Simulation summary

Within r2SCAN+D3(BJ), a V_{Se}⁰ center in TiMo3S6Se2 (Pmm2, no. 25) (48-atom simulation cell) is found to have an avg. 1NN radial relaxation around the defect (+ outward, − inward) of -0.037 Å and a max. displacement of host atoms of 0.095 Å. A V_{Al}⁰ center (site 2 of 4) in Ga4Al4N7P (Cm, no. 8) (32-atom simulation cell) was studied in r2SCAN meta-GGA (remark: doubtful: a label or description may not fit the structure that was computed), where its avg. 1NN radial relaxation around the defect (+ outward, − inward) equals -0.002 Å and its max. displacement of host atoms equals 2.837 Å. A V_{Si}⁰ center (next to 2 Si and 2 Sn) in SnSi2Ge3 (Pmm2, no. 25) (24-atom simulation cell) was studied in r2SCAN meta-GGA, where its avg. 1NN radial relaxation around the defect (+ outward, − inward) equals -0.231 Å and its max. displacement of host atoms equals 0.412 Å. A V_{Nb}⁰ center in ZrNbCN (P3m1, no. 156) (36-atom simulation cell) was studied in r2SCAN meta-GGA, where its avg. 1NN radial relaxation around the defect (+ outward, − inward) equals 0.111 Å and its max. displacement of host atoms equals 0.150 Å. A neutral Sn vacancy in PdSnSe4 (C2/m) (36-atom cell) was studied in r2SCAN+D3(BJ), where its avg. 1NN radial relaxation around the defect (+ outward, − inward) equals -0.319 Å and its max. displacement of host atoms equals 0.715 Å. Within r2SCAN meta-GGA, a V_{Ta}⁰ center (site 3 of 3) in Zr3Ta5C8 (C2/m, no. 12) (48-atom simulation cell) is found to have an avg. 1NN radial relaxation around the defect (+ outward, − inward) of 0.110 Å and a max. displacement of host atoms of 0.113 Å. Within r2SCAN meta-GGA, a Ti_{Mg}⁰ center (site 1 of 2) in Mg4Ta3TiN8 (R-3m, no. 166) (32-atom simulation cell) is found to have an avg. 1NN radial relaxation around the defect (+ outward, − inward) of -0.040 Å and a max. displacement of host atoms of 0.052 Å. A V_{Ti}⁰ center in TiTa2Mo3 (P4/mmm, no. 123) (24-atom simulation cell) was studied in r2SCAN meta-GGA, where its avg. 1NN radial relaxation around the defect (+ outward, − inward) equals -0.058 Å and its max. displacement of host atoms equals 0.059 Å. Within r2SCAN meta-GGA, a V_{Cu}⁰ center (site 5 of 5) in LaCu10In (Pmmm, no. 47) (24-atom simulation cell) is found to have an avg. 1NN radial relaxation around the defect (+ outward, − inward) of -0.028 Å and a max. displacement of host atoms of 0.352 Å. A V_{Zn}⁰ center in La2Pd5Zn2 (P4/mmm, no. 123) (36-atom simulation cell) was studied in r2SCAN meta-GGA, where its avg. 1NN radial relaxation around the defect (+ outward, − inward) equals -0.123 Å and its max. displacement of host atoms equals 0.187 Å. A neutral N vacancy (site 6 of 6) in Sc2GaAl3N6 (P3m1) (48-atom cell) was studied in r2SCAN meta-GGA, where its avg. 1NN radial relaxation around the defect (+ outward, − inward) equals 0.055 Å and its max. displacement of host atoms equals 0.070 Å. Within r2SCAN meta-GGA, a Cu_{Al}⁰ center in Y3Cu2Al (P4/mmm, no. 123) (24-atom simulation cell) is found to have an avg. 1NN radial relaxation around the defect (+ outward, − inward) of -0.020 Å and a max. displacement of host atoms of 0.043 Å.